Simulation summary

## rhombohedral Zr2Fe3Al intermetallic (space group R-3m, #166)
revTPSS results
total magnetic moment per atom: 0.62 μB per atom

## monoclinic GaVO4 (gallium vanadium oxide) (space group Pc, #7)
r2SCAN results
total magnetic moment per atom: 0.00 μB per atom